Simulation summary

Task: estimate the r2SCAN on r2SCAN+rVV10 geometries result for a surface O atom (bonded to H and Hf, and to Si of the adsorbate; accepting an H bond from O; level with the adsorbate-free surface's top heavy atom) beside intact adsorbed SiF2 on non-crystalline HfO₂ carrying 6.7 OH per nm² of surface (areal coverage of 0.84 per square nanometer) (remark: one small patch, and a learned potential made the glass).
Answer: Bader charge of O (ground state) -1.46 e and Bader charge of O (with the core hole, counting its charge) -0.93 e

Task: estimate the r2SCAN meta-GGA result for an O atom (bonded to 3 Al at 1.76 to 1.83 Å; 2.5 Å from the defect's centre; 3.3 Å into the amorphous Al2O3 from the electrode's outer plane) at an O vacancy (3.7 Å into the amorphous Al2O3 from the electrode's outer plane) in a stack of amorphous Al₂O₃ sandwiched between Mo(110) electrodes with 6.2 additional O atoms/nm² (remark: one small model of the interface; the stack has a lower, rebuilt form).
Answer: Bader charge of O (ground state) -1.77 e and gain of electrons on the atom with a core hole (in the bands within about 1 eV of the Fermi level) 0.00